Calculated properties

formula  symmetry  system  functional  remark  result
Si2CGe  Pmc21  P substituting for Ge, 12.5% P  DFT (r2SCAN)  -  DOS near EF (about ±0.4 eV) 0.117 states/eV per atom
NiCoAl  F-43m  -  MACE-MPA-0 (machine-learned potential)  -  atomic volume 13.9 Å³/atom
Zr2WMoAl12  Pmmm  -  LAK  -  DOS near EF (about ±0.4 eV) 0.251 states/eV per atom
AlBN2  P-4m2  -  DFT-PBEsol  -  theoretical band-gap energy 2.92 eV
SnGeSb4Te8  C2/m  atomically thin sheet, 2-layer  rev-vdW-DF2  -  VBM depth below vacuum 4.81 eV
B1 zinc monoxide (110) surface  -  9.2 Å thick  SevenNet-l3i5 (machine-learned potential)  -  surface energy per unit area 1.33 J/m^2
IrSbS  Pmn21  (100) surface, 3.8 Å film  DFT (LDA)  -  ⟨dNN⟩ 2.361 Å; slab thickness d between the centres of the outermost atoms 2.795 Å; min. internuclear distance 2.250 Å
calcium difluoride (CaF2)  -  film with its surfaces parallel to the (111) planes, approx. thickness 13 Å, Cl instead of the outermost F  DFT (r2SCAN)  -  theoretical Eg^dir 6.008 eV
tantalum(III) nitride (TaN)  P-62m  substitutional niobium impurity at the tantalum site (3-fold site), 1/18 substitution  DFT-PBEsol  -  DOS near EF (about ±0.4 eV) 0.112 states/eV per atom
TiGaO3  R3c  -  MACE-MPA-0 (machine-learned potential)  -  formation energy -2.42 eV/atom
GeSi3  P3m1  neutral Si vacancy (site 7 of 9), 36-atom cell, Si-rich  PET-OMat-S (machine-learned potential)  -  defect formation energy 3.33 eV
MgPt2Al (001) surface  P2_1  5.0 Å thick  DFT-PBEsol  doubtful  DOS near EF (about ±0.2 eV) 0.401 states/eV per atom